Computed values

At the PBEsol level, F6 Li2 Nb1 V1 (No. 146) (+3.38% shear strain between [0001] and [11-20]) (remark: doubtful) shows an average nearest-neighbor distance of 1.974 Å, a smallest first-neighbour distance of lithium of 1.927 Å and a first-shell Li bond distance (max.) of 2.150 Å.
According to PBE, Si8CGe7 (Amm2) (+1% uniaxial strain along [100]) has a density of states within about 0.4 eV of the Fermi energy of 0.064 states/eV per atom.
At the r2SCAN level, Fe2S3 (R-3c) (+1.5% uniaxial strain along [0001]) shows a computed band gap of 0.00 eV.
At the LDA level, Cd2 S1 Te2 Zn1 (No. 44) (+1% biaxial strain in the (001) plane) shows a volume of 27.5 Å3/atom.
At the GW (G₀W₀@PBE) level, tetragonal ZrOS (P4/nmm) (-0.75% biaxial strain in the (001) plane) shows a computed band gap of 1.57 eV.
At the r2SCAN level, Al2 B3 N3 P2 (No. 8) (at 20 GPa) shows a computed minimum vertical band gap of 1.659 eV.
According to r2SCAN, hexagonal WO₃ (No. 191) (at 8 GPa) has a computed minimum vertical band gap of 1.819 eV. Experiment gives WO3 (P21/c) at ambient pressure a smallest direct gap of 3.5 eV (direct optical gap, photoelectrochemical).
At the r2SCAN level, Al3 Mo1 Ni1 Pt1 (No. 38) (+2.4% uniaxial strain along [100]) shows a volume of 13.9 Å3/atom.